Computed values

DFT (r2SCAN) run on ScCaSe2 (R-3m, rhombohedral) finished: unscreened plasma energy of free electrons = 3.95 eV, least unscreened plasma energy over polarisations = 3.17 eV, lowest plasmon = 1.79 eV, width of clear window above plasmon = 0.00 eV, sunlight absorbed by an opaque piece = 63 %, daylight through a 10 nm film = 82 %
r2SCAN+U run on SrCo3P4O14 (P2_1/c, monoclinic) finished: largest spin moment within a sphere = 2.65 μB, mean spin splitting in the top 1 eV of filled states = 0.014 eV, mean spin splitting in the bottom 1 eV of empty states = 0.005 eV, best other order less best altermagnet = 0.9 meV per magnetic atom
r2SCAN+rVV10 run on C15H13FN2O3 (P-1, triclinic) finished: electron mass (at 9° from b) = 13 m_e, electron mass (at 9° from the normal to the bc plane) = 17 m_e
r2SCAN+rVV10 run on PbCs2Se2S (C2/m, monoclinic) finished: mean Bader basin volume (Cs) = 40.5 Å³, mean Bader basin volume (Pb) = 25.1 Å³, mean Bader basin volume (Se) = 45.5 Å³, mean Bader basin volume (S) = 36.7 Å³